Calculations on TlSbSe2 (space group P21/m, monoclinic) with DFT-HSE06 yield a theoretical lowest direct bandgap of 1.02 eV and a theoretical band-gap energy (incl. SOC) of 0.88 eV. In the lab, TlSbSe2 (monoclinic, P21) shows a band gap of 0.82 eV (single crystal).
With DFT-HSE06, we obtain for MgCd3Sb2As6 (space group P1, triclinic) a theoretical VBM–CBM gap of 1.0 eV.
With DFT-r2SCAN, we obtain for aluminum titanate (Al2TiO5) (space group C2/c, monoclinic) a volume per atom of 9 Å3/atom.
Calculations on CsHgSbTe3 (space group Cc) (temperature: 300) with Boltzmann equation in PET-MAD, on a structure that the potential relaxed and DFT didn't yield a relative coherence contribution to the lattice thermal conductivity at 300 K (BTE, machine-learned potential) of 26.00 %, a MLIP-BTE ratio of four-phonon to total scattering for heat-conducting modes at T = 300 K of 12.0 %, a phonon mean free path at 50% cumulative lattice thermal conductivity at 300 K (BTE, machine-learning potential) of 10.1 nm, a BTE-calculated a-axis lattice thermal conductivity κL at T = 300 K using a machine learning potential (MLP) of 0.41 W m⁻¹ K⁻¹, a b-axis lattice thermal conductivity at 300 K (machine-learned interatomic potential, phonon BTE) of 0.23 W m⁻¹ K⁻¹ and a κph ∥ c (300 K, BTE, ML potential) of 0.41 W m⁻¹ K⁻¹.